First-principles data

At the optB86b-vdW on r2SCAN geometries level, solute Zn atoms in hexagonal tantalum nitride (TaN) in P-6m2, #187 (chemical potentials bounded by the elemental phases or spontaneous vacancy formation, competing compounds not considered) (remark: not checked against measurements) shows an equilibrium activation energy for diffusion by the interstitial mechanism, relative to its most stable site (Ta-rich limit) of 8.28 eV and an equilibrium activation energy for diffusion by the interstitial mechanism, relative to its most stable site (N-rich limit) of 10.95 eV.